{"compound": "a free-standing (011) film of 8 cation layers cut from polar orthorhombic (Pca21) HfO2", "system": "polar axis c, with 4 H2O taken up on each face per 37 Å² cell", "method": "r2SCAN+rVV10", "remark": "the same calculation in HSE06 missed its lab check; some molecules are loosely bound and turn easily; sensitive to the arrangement of H; the k-mesh can miss a band edge", "bulk-based ionization potential (IP) of the positive polar face [eV]": 5.57, "ionization energy (IE) from the bulk VBM at the face with negative polarization charge [eV]": 6.89}